Simulation summary

- hydroxylated m-HfO2(-111) surface with terminal OH, bridging OH and H2O coverages of 2.3, 2.3 and 2.3 nm⁻², C atom (bonded to H, N and C; one of 2 alike) of intact adsorbed pyridine, areal coverage of 0.76 per square nanometer: r²SCAN ΔSCF on r²SCAN+rVV10 geometries (remark: its lab check passed, but had no case like this) C 1s BE (vs. E_vac of the adsorbate-free surface, one-point calibration to experiment) 291.06 eV
- one HF molecule on free-standing monolayer 1H-MoS2 with a hole of one ring (three Mo and three S columns), dissociated and chemisorbed: r²SCAN+rVV10 (remark: one such state, which may not be the lowest) vertical distance from the center of mass (COM) to the sheet's midplane 0.45 Å, COM-to-defect-center distance projected onto the sheet plane 1.72 Å, Bader charge of the molecule's atoms together -0.64 e, minimum molecule–sheet distance d(F_mol–Mo_sheet) 1.90 Å, minimum molecule–sheet distance d(H_mol–S_sheet) 1.35 Å, F-H distance between the molecule's formerly bonded atoms 2.169 Å
- amorphous InGaZnO_x (In/Ga/Zn molar ratio 4/2/3), O atom (neighbours Ga at 1.97 Å (which has 5 O), Zn at 2.06 Å (5 O), In at 2.17 Å (6 O), In at 2.20 Å (5 O)), pristine, quenched model 6, 1 eV broadening, energies calibrated against the measured ZnO peak: r²SCAN with half a core hole (remark: such values missed their lab check; a learned potential made the glass) oxygen K-edge photoabsorption onset (defined by σ reaching 0.25 Mb) 531.66 eV, O K-edge XAS centroid (528–548 eV) 539.03 eV, O K-edge NEXAFS peak position (1st of 3) 534.1 eV, energy of the 2nd of 3 maxima in the oxygen K-edge X-ray absorption spectrum 538.1 eV, O K-edge XAS peak energy E_peak (3rd of 3) 540.6 eV
- niobium cluster (n = 3) on a bare NiAl(110) substrate, lowest-lying isomer found, unreacted with the support: r²SCAN+rVV10 (remark: this method missed its lab check) Eb = [n E_adatom/slab − E_cluster/slab − (n − 1) E_slab]/n 0.92 eV, detachment energy of one atom to an isolated adatom 1.59 eV, E_f/atom, referenced to the bulk metal 1.54 eV, per-atom atomization energy of the supported cluster, to free atoms and the bare surface 5.22 eV